DFT results

When intermetallic RuRhCo6 [Pmm2] (under biaxial strain of -1% in the (001) plane) is calculated with PBEsol, the a is 2.524 Å, the cell length b is 7.910 Å, the lattice parameter c is 4.449 Å, the mass per unit volume is 10.42 g/cc, the ⟨dNN⟩ is 2.430 Å and the shortest bond length from Rh to its first coordination sphere is 2.519 Å.

We ran HSE06+D3 on TiBr2Cl [Amm2] (+1% biaxial strain parallel to (100), zero out-of-plane strain) and found that its calculated band gap is 1.71 eV.

We ran MACE-MPA-0+D3(BJ) (machine-learned potential) on Ag2SrCaMg2Si2N6 [C2] and found that its formation enthalpy is -0.84 eV per atom.

We ran optB86b-vdW on Zr2AlC MAX phase [P63/mmc] and found that its calculated band gap is 0.00 eV.

We ran PBEsol on BaSrY2O5 [P-1] (-1.5% biaxial strain in the (001) plane) and found that its energy relative to the unstrained structure is 3.813 meV per atom and its mean in-plane normal stress in the tension-positive convention is -2.447 GPa.

We ran PBEsol on Fe3Co6Ni2Pd4 [Cm] (Cm order with 33% unlike pairs) and found that its calculated band gap is 0.00 eV.

When CuCdHgGaS4 [I-4] (lattice fixed to that of CuCdHgGaSe4) is calculated with r2SCAN (remark: doubtful: the gap is so narrow that the bands may be crossed or inverted), the calculated band gap is 0.09 eV.

When ordered FeI2.5Br0.5 [Cm] is calculated with HSE06 (remark: doubtful), the electron effective mass is 1.42 m_0.

We ran r2SCAN on Ni3In2Te2 (nickel indium telluride) [C2/m] and found that its average volume per atom is 19.4 A^3/atom.

When intermetallic CsNaMgPb [Ama2] (+1.5% uniaxial strain parallel to [001]) is calculated with PBEsol, the average volume per atom is 40.0 A^3/atom.

When intermetallic La2Ni4ZnGa3 [P-4m2] (-1.2% uniaxial strain parallel to [110]) is calculated with PBEsol, the average volume per atom is 16.9 A^3/atom.

When BaGaBO4 [Pnma] is calculated with PBEsol, the average volume per atom is 12.3 A^3/atom.

We ran r2SCAN on Ga4GeSb2Te [Fmm2] (Fmm2 order) and found that its formation enthalpy is -0.22 eV per atom.

We ran SevenNet-l3i5 (machine-learned potential) on intermetallic TaTi3V6W2 [R-3m] (R-3m chemical order, 38% hetero-pairs) and found that its energy per atom referenced to the R3m atomic arrangement is -1.227 meV per atom.

When UBi2O6 (uranium bismuth oxide) [P-3m1] is calculated with r2SCAN+D4, the frequency of the lowest Γ-point optical mode (negative values denote imaginary frequencies) is 64.07 cm⁻¹, the mean electronic dielectric constant ε∞ is 7.028, the n∞ (orientational average) is 2.651 and the Δn (ne − no) is -0.031.

We ran HSE06 on Li2MgSiS4 [I-4] (under biaxial strain of -1% in the (001) plane) and found that its calculated band gap is 4.57 eV.